- Ag6GeCrS8 in Pm, ε_biax = -2% in the (010) plane: PET-OMAD-S (machine-learned potential) mean atomic volume 20.8 Å^3/atom